First-principles data

Task: estimate the HSE06 result for Si on Hf's site next to Ta on Hf's site in monoclinic HfO2 [P21/c] (charge 0, spin 1/2, about C1 symmetry, nucleus: Hf with 7 O at 2.04 to 2.24 Å, 3.46 Å from the atom with the most spin) (remark: hardly checked against measurements for such a metal; the isotropic part lacks core polarization).
Answer: isotropic ¹⁷⁷Hf hyperfine coupling a 14.5 MHz and axial ¹⁷⁷Hf hyperfine coupling b (A∥ = a + 2b) 1.02 MHz